First-principles data

With r²SCAN, we obtain for an O atom (bonded to 1 In and 2 Zn at 1.91 to 2.05 Å) in underdense amorphous InGaZnO4 of density 5.53 g/cm³ (sample 3, generated by quenching, no defect introduced) (remark: such values missed their lab check; a learned potential made the glass) a quadrupole coupling C_Q of ¹⁷O of 5.05 MHz and a field-gradient asymmetry η of 0.74.